{"formula": "Y2IrPt3Al4", "sg": "P-4m2", "case": "In substituting for Al (site 1 of 3), 1 in 16", "xc": "PET-OMAD-S (machine-learned potential)", "substitution energy [eV]": 0.98}
{"formula": "MgY2CoC", "sg": "P4/mmm", "case": "Pd substituting for Co, 16.7% Pd", "xc": "r2SCAN", "lattice constant a [Å]": 5.075, "lattice constant c [Å]": 3.712, "mean distance from the doped site to its 2 nearest neighbours [Å]": 2.028, "change in volume per atom [%]": 1.413}
{"formula": "L10 manganese aluminum", "xc": "optB86b-vdW", "density of states within about 0.4 eV of the Fermi level [states/eV per atom]": 0.629, "spin polarisation near the Fermi level [%]": -34.26, "largest spin moment on one atom [μB]": 2.366, "expt.": "MnAl (τ, P4/mmm): ordered moment = 1.94 μB (for Mn)"}
{"formula": "(100)-oriented CuBa₂O₃ surface", "sg": "Immm", "case": "7.5 Å thin film", "xc": "MS-PBEl", "density of states within about 0.2 eV of the Fermi level [states/eV per atom]": 0.242}
{"formula": "NbZr₅C₆", "sg": "C2/m", "case": "neutral point defect Bᵢ, 36-atom supercell", "xc": "PBEsol", "density of states within about 0.4 eV of the Fermi level [states/eV per atom]": 0.231}
{"formula": "(001)-oriented InPd₂ surface", "sg": "Pnma", "case": "8.2 Å thin film", "xc": "HSE12s", "theoretical band gap [eV]": 0.00}
{"formula": "TaHf₂Se₃Te₃", "sg": "Cm", "xc": "r2SCAN+D3(BJ)", "density of states within about 0.2 eV of the Fermi level [states/eV per atom]": 0.357}
{"formula": "Sc6Zr2Ag", "case": "(10-10) film, about 15 Å thick (on the ordered crystal's own axes), with Hf for the outermost Sc", "xc": "BEEF-vdW", "theoretical band gap [eV]": 0.00}
{"formula": "(110)-oriented AlWNbTi surface", "sg": "P4mm", "case": "9.2 Å thin film", "xc": "r2SCAN+D3(BJ)-ATM", "surface energy [J/m²]": 2.63}
{"formula": "silver thiophosphate", "sg": "Pmn2₁", "case": "point defect Bi_Ag (site 1 of 2), substitution level 1/12", "xc": "rev-vdW-DF2", "remark": "doubtful: it includes the strain energy of another functional's geometry", "substitution energy [eV]": 0.47}
{"formula": "Rh₂FeS₄", "sg": "I4₁/amd", "xc": "r2SCAN+SOC", "density of states within about 0.4 eV of the Fermi level [states/eV per atom]": 0.609}
{"formula": "Bi2OSF2", "sg": "Pmc21", "case": "Ti substituting for Bi (7-fold site), 1 in 8", "xc": "r2SCAN+D3(BJ)", "net spin moment of the cell [μB]": 1, "largest spin moment on one atom [μB]": 0.224}
{"formula": "1T-zirconium ditelluride", "case": "point defect Re_Zr, substitution level 1/9", "xc": "r2SCAN+rVV10", "density of states within about 0.4 eV of the Fermi level [states/eV per atom]": 0.286, "spin polarisation near the Fermi level [%]": -11.85, "largest spin moment on one atom [μB]": 1.986}
{"formula": "(110)-oriented CuHfSc surface", "sg": "I4mm", "case": "6.7 Å thin film", "xc": "HSE06", "work function [eV]": 3.38}
{"formula": "Ca4Ru2CoIrSn8", "sg": "Cm", "xc": "PBEsol", "density of states within about 0.4 eV of the Fermi level [states/eV per atom]": 0.517, "shear modulus (Hill average) [GPa]": 41.10, "Young's modulus (Hill average) [GPa]": 105.2, "highest zone-centre vibration of the computed cell [cm⁻¹]": 206.5, "energy of mixing from Ca2RuIrSn4 and Ca2RuCoSn4 in the Amm2 structure [meV/atom]": -0.022, "Poisson's ratio (Hill average)": 0.280}
{"formula": "HfTaMn2", "sg": "P4/mmm", "case": "(110) surface, 8.7 Å film", "xc": "LDA", "remark": "doubtful: it includes the strain energy of another functional's geometry", "surface energy [J/m²]": 3.13}
{"formula": "InZnTi₄O₂", "sg": "P6̄m2", "case": "neutral point defect Ti_In, 32-atom supercell", "xc": "v2-sregTM", "density of states within about 0.4 eV of the Fermi level [states/eV per atom]": 0.621}
{"formula": "LiNa₃O₄", "sg": "Cm", "xc": "HSE06", "remark": "doubtful: the cell and its end members may not have kept one structure", "energy of mixing from LiO and NaO in the C2/m structure [meV/atom]": 41.91}
{"formula": "PtSn₂ZrSe₈", "sg": "C2", "xc": "r2SCAN+rVV10", "mean spacing of the layers [Å]": 6.127}
{"formula": "(100)-oriented HgAgRbTe₂ surface", "sg": "C2/m", "case": "6.9 Å thin film", "xc": "HSE06", "theoretical smallest direct gap [eV]": 1.505}
{"formula": "InAgBaP₂", "sg": "C2/m", "xc": "PET-OMat-S (machine-learned potential)", "bulk modulus [GPa]": 41}
{"formula": "YTiNO2", "sg": "I212121", "case": "neutral N vacancy, 40-atom cell, from the pure elements", "xc": "HSE06", "remark": "doubtful: it includes the strain energy of another functional's geometry", "defect formation energy [eV]": 3.49}
{"formula": "(010)-oriented K₂N₂Cl surface", "sg": "C2/m", "case": "6.3 Å thin film", "xc": "PBEsol", "work function [eV]": 1.80}
{"formula": "(100)-oriented cesium copper tribromide surface", "sg": "I4/mmm", "case": "14.6 Å thin film", "xc": "LDA", "electron affinity [eV]": 5.93}
{"formula": "KScSe2", "case": "(11-20) film, about 14 Å thick (on the ordered crystal's own axes), with Cs for the outermost K", "xc": "LDA", "theoretical smallest direct gap [eV]": 1.312}
{"formula": "(101)-oriented ZnAg₄Au₅ surface", "sg": "P4/mmm", "case": "11.4 Å thin film", "xc": "HSE06", "work function [eV]": 4.50}
{"formula": "(010)-oriented TaLaN₂O surface", "sg": "P2₁/m", "case": "7.8 Å thin film", "xc": "MACE-MPA-0 (machine-learned potential)", "surface energy [J/m²]": 1.02}
{"formula": "Sr2Pd4Sn3As", "sg": "P-4m2", "case": "Ni substituting for Pd (site 3 of 3), 1 in 16", "xc": "r2SCAN", "substitution energy [eV]": 0.63}
{"formula": "AlGa₂PSb₂", "sg": "P1", "case": "point defect Sn_P (next to 3 Al and 1 Ga), substitution level 1/6", "xc": "LDA", "theoretical gap between filled and empty levels [eV]": 0.000}
{"formula": "BaSrZn2Sn2", "sg": "P-3m1", "case": "neutral Zn-on-Sn antisite, 24-atom cell, from the pure elements", "xc": "r2SCAN+SOC", "defect formation energy [eV]": 1.51}
{"formula": "monazite-type CaSO4", "sg": "P21/c", "case": "neutral O vacancy (site 3 of 4), 24-atom cell", "xc": "HSE06", "mean outward shift of the defect site's first shell of neighbours [Å]": -0.260, "largest shift of a host atom [Å]": 0.337}
{"formula": "Al₇Ag", "sg": "R3̄m", "case": "point defect Ga_Al (site 1 of 4), substitution level 1/28", "xc": "vdW-DF2", "density of states within about 0.4 eV of the Fermi level [states/eV per atom]": 0.359}